Computed values

RhPt₂Cu (P4/mmm, No. 123) was studied in DFT-r2SCAN, where its CIELAB lightness L* equals 88, its CIELAB a* (+ red, − green) equals 0.00, its b* equals 2 and its C* value in CIELAB color space equals 2.
Within r2SCAN+rVV10, C₁₆H₂₂N₂ (P1̄, No. 2) is found to have a 2p orbital population per C atom (occupied states) of 2.9, a carbon 2p band centre (filled states only, valence band top at zero) of -5.20 eV, a 1s orbital population per H atom (occupied states) of 0.7, a hydrogen 1s band centre (filled states only, valence band top at zero) of -5.89 eV, a 2p orbital population per N atom (occupied states) of 3.9 and a nitrogen 2p band centre (filled states only, valence band top at zero) of -5.51 eV.
C₆H₈Na₂O₁₁S₂ (P1̄, No. 2) was studied in r2SCAN+rVV10, where its effective mass of electrons at an angle of 16° to [110] equals 2.9 m_e and its me* along [11̄0] equals 6.9 m_e.
Within r2SCAN+rVV10, C3H9F5OSiTe (P21/c) is found to have an EFG tensor eigenvalue Vzz for Si of 8.98 ×10²¹ V/m², a silicon electric field gradient (EFG) asymmetry parameter of 0.03, an EFG tensor eigenvalue Vzz for O of 14.8 ×10²¹ V/m², an oxygen electric field gradient (EFG) asymmetry parameter of 0.37, an absolute value of the nuclear quadrupole coupling constant of oxygen of 9.15 MHz and a highest-frequency O NQR line of 2.68 MHz.
Within DFT-r2SCAN, SrY₂Si₃O₁₀ (P1̄, No. 2) is found to have a shear modulus of elasticity of 50.4 GPa, an elastic modulus (E) of 129 GPa, a Poisson coefficient of 0.28, a crystal density of 4.11 g/cm³, a hydrostatic bulk modulus of 96.9 GPa and a universal elastic anisotropy index of 1.5.
Within DFT-r2SCAN, MgRh₂Ga (P4/mmm, No. 123) is found to have an imaginary part of the interband dielectric function at 3 eV of 12 and an imaginary part of the interband dielectric function at 5 eV of 4.9.
Within DFT-HSE06, ZnTiV(PO₄)₃ (Cc, No. 9) is found to have a computed Eg (direct) of 2.58 eV.
ScZr4Te8 (R-3m) was studied in r2SCAN+rVV10, where its 3d orbital population per Sc atom (occupied states) equals 1.9, its band center ε_3d − EF of occupied Sc states equals -3.10 eV, its 4d orbital population per Zr atom (occupied states) equals 3.0, its band center ε_4d − EF of occupied Zr states equals -3.00 eV, its 5s orbital population per Te atom (occupied states) equals 1.8 and its band center ε_5s − EF of occupied Te states equals -11.75 eV.
Within DFT-r2SCAN, Sr2PdRhO6 (C2/m) is found to have an EFG tensor eigenvalue Vzz for Sr of -5.70 ×10²¹ V/m², a strontium electric field gradient (EFG) asymmetry parameter of 0.96, an absolute value of the nuclear quadrupole coupling constant of strontium of 42.1 MHz, a highest-frequency Sr NQR line of 6.46 MHz, an EFG tensor eigenvalue Vzz for Rh of -11.0 ×10²¹ V/m² and a rhodium electric field gradient (EFG) asymmetry parameter of 0.30.
Within DFT-r2SCAN, ZrIrGe₂ (Immm, No. 71) is found to have a ΔHf of -0.65 eV atom⁻¹.
C10H7BrN2O2 (P-1) was studied in r2SCAN+rVV10 shifted to the HSE06 gap, where its 589 nm refractive index along an indicatrix axis inclined at 25° to b equals 1.56, its index of refraction at 41° to the a-axis for a wavelength of 589 nm equals 1.92 and its refractive index at 589 nm at 43° to the c axis equals 3.62.
Na₂Ti₂Si₂O₉ (Pbcn, No. 60) was studied in DFT-r2SCAN, where its effective mass of electrons equals 14.00 m_e.
Within DFT-r2SCAN, Sr₃Mg₂Zn₉ (Immm, No. 71) is found to have a bare conduction-electron plasma energy Ep of 3.74 eV, a lowest of the three principal unscreened plasma energies of 3.49 eV, a lowest plasmon energy ħω_pl of 11.06 eV, a −Re(ε)/Im(ε) at a wavelength of 633 nm of 0.60, an opaque-surface solar absorptance α_sol of 31 % and a VLT (10 nm film) of 23 %.
Within DFT-r2SCAN, RhIrGe₂ (Pmn2₁, No. 31) is found to have an EFG tensor eigenvalue Vzz for Rh of 7.45 ×10²¹ V/m² and a rhodium electric field gradient (EFG) asymmetry parameter of 0.52.
Within DFT-r2SCAN, AgAu₈Ga₂ (C2/m, No. 12) is found to have a mean net atomic charge of Ag from Bader analysis of 0.28 e, a mean net atomic charge of Au from Bader analysis of -0.23 e and a mean net atomic charge of Ga from Bader analysis of 0.76 e.
Within DFT-r2SCAN, YHf₂Zn₉ (R3̄m, No. 166) is found to have a computed Eg^SOC of 0.00 eV.